Crystal, Symmetry, Theory, Remark, Enthalpy of mixing ΔH_mix from the P1̄ end members TlHSe and TlHTe [meV/atom]
Tl₄H₄TeSe₃, P1, N12, doubtful: it includes the strain energy of another functional's geometry, 3.691